First-principles data

crystal  symmetry  theory  remark  formation energy [eV per atom]
Hg2PbSiP4  I-4  AM05  doubtful: it includes the strain energy of another functional's geometry  0.05
monoclinic Sr₄Zn₂N₂AsP  Pm  r2SCAN  -  -1.00
tetragonal Zr₄MoGa  P4/mcc  HSE06  -  -0.17
tetragonal Ca₅PdAu₄  P4/mmm  LDA  -  -0.78
Co2WSi3  P-4m2  r2SCAN  -  -0.31
orthorhombic Cu₃BrI₂  Imm2  HSE06  doubtful: it includes the strain energy of another functional's geometry  -0.46
IrSnTe4  P2/m  RPA@r2SCAN  -  -0.25
tetragonal Lu₄CuIn₃  P4/mmm  PBEsol  -  -0.40
tetragonal SrRh₂SiGe  I4mm  vdW-DF-cx  doubtful: it includes the strain energy of another functional's geometry  -0.86
orthorhombic Ba₃CaS₄  Pmma  LDA  doubtful: it includes the strain energy of another functional's geometry  -2.17
orthorhombic RuIr₄Si₅  Cmmm  r2SCAN  doubtful: it includes the strain energy of another functional's geometry  -0.35
Pt5Zn3  Cmmm  vdW-DF2  -  -0.48
hexagonal Ta₂GaSi  P6₃/mmc  PET-OMAD-S (machine-learned potential)  -  -0.11
SnSb  Pmna  optB88-vdW  doubtful: it includes the strain energy of another functional's geometry  0.08
monoclinic CuMgAlSe₃  Cm  LDA  doubtful: it includes the strain energy of another functional's geometry  -0.79
orthorhombic VFeIrNi  Pmmm  r2SCAN  doubtful  -0.34
tetragonal TiPd₅Si  P4/mmm  PBEsol  -  -0.72
monoclinic SnV₂Te₄  C2/m  AM05  doubtful: it includes the strain energy of another functional's geometry  -0.25
tetragonal Ir₂PtGa₃  P4/mmm  HSE06  doubtful: it includes the strain energy of another functional's geometry  -0.58
PbBeZn2Te4  P3m1  PET-MAD-S 1.6 (machine-learned potential)  -  -0.42
rhombohedral Ag₃Au₃Sn₂  R3m  TPSS  doubtful: it includes the strain energy of another functional's geometry  -0.08
orthorhombic Cd₂GeSe₄  Ama2  r2SCAN  -  -0.46
hexagonal TiFeSb  P6₃mc  r2SCAN  doubtful  -0.26
SrZrSbAsO8  Cm  MS2  doubtful: it includes the strain energy of another functional's geometry  -2.16
Ta6WMo5  Immm  MACE-MPA-0 (machine-learned potential)  -  -0.18
HfAuCu4  F-43m  SCAN  doubtful: it includes the strain energy of another functional's geometry  -0.33
Sr2GaSiN  P21/m  PBEsol  -  -0.66
HfTiCoIn  P4mm  HSE06  doubtful: it includes the strain energy of another functional's geometry  -0.29
orthorhombic Ba₃SiBr₂  Immm  PET-OMat-S (machine-learned potential)  -  -1.37
orthorhombic CaYCo₂Si  Imm2  r2SCAN  -  -0.24
tetragonal Mg₆OsS₆O₂  I4/mmm  HSE06  -  -1.38
orthorhombic NaAgS  Cmme  r2SCAN  doubtful: it includes the strain energy of another functional's geometry  -0.73